DFT results

Crystal & System & Method & Remark & Result \\
\hline
clean (100) surface of germanium with p(2×2) ordering of buckled dimers & C atom (in CH3; bonded to 3 H, and to Ge of the surface) of the adsorbed product of the step AlMe3 → AlMe2* + Me*, coverage = 0.78/nm2 & r²SCAN+rVV10 & the product may have lower forms & bond length C-H 1.09 Å; bond length C-Ge (to the surface) 1.97 Å; height above the adsorbate-free surface's top heavy atom 1.4 Å \\
amorphous SiO2 with 4.1 F per nm² & C atom (bonded to 2 H, C and Si) of intact adsorbed (3-aminopropyl)triethoxysilane, coverage 0.69 per nm² & r²SCAN+rVV10 & one small patch, and a learned potential made the glass; the surface is metastable, as it has a lower form & bond length C-H 1.09 Å; bond length C-C 1.54 Å; bond length C-Si 1.85 Å; height above the adsorbate-free surface's top heavy atom -1.0 Å \\
bare NiSi(010), in the setting Pnma, whose b is the shortest axis & C atom (bonded to H and 2 C) of intact adsorbed Ru(EtCp)2, coverage 0.44 per nm² & r²SCAN+rVV10 & the thin slab distorts; the surface is metastable, as it has a lower form; partly dissociated, with a bond stretched by over 18% & bond length C-H 1.08 Å; shortest bond length C-C 1.37 Å; longest bond length C-C 1.43 Å; height above the adsorbate-free surface's top heavy atom 3.1 Å \\
Ru(0001)-(1×1)-H with H in all fcc hollows & C atom (in a molecule with no bond to the surface; bonded to 3 H and C; one of 2 alike) of intact adsorbed AlMe2(OiPr), coverage = 0.99/nm2 & r²SCAN+rVV10 & at best metastable, as a reacted form is lower & bond length C-H 1.09 Å; bond length C-C 1.52 Å; height above the adsorbate-free surface's top heavy atom 4.0 Å \\
β-Si3N4(0001) (6.0 NH2/nm², 6.0 NH/nm²) & C atom (in a molecule with no bond to the surface; bonded to H, 2 C and Ru; one of 5 alike) of intact adsorbed (2,4-dimethylpentadienyl)(ethylcyclopentadienyl)ruthenium, coverage = 0.67/nm2 & r²SCAN+rVV10 & - & bond length C-H 1.08 Å; bond length C-C 1.43 Å; bond length C-Ru 2.21 Å; height above the adsorbate-free surface's top heavy atom 4.7 Å \\
clean 4H-SiC (11-20) & C atom (in C4H12NSi; bonded to 3 H and N; one of 2 alike) of reacted SiMe3(NMe2) (split into C4H12NSi (on C and Si) and CH3 (on Si)), coverage = 0.93/nm2 & r²SCAN+rVV10 & other products may be lower & bond length C-H 1.09 Å; bond length C-N 1.50 Å; height above the adsorbate-free surface's top heavy atom 2.2 Å \\